Simulation summary

We ran DFT-PBEsol on cubic potassium hexabromoiridate and found that its density of states within about 0.4 eV of the Fermi energy is 0.724 states/eV per atom.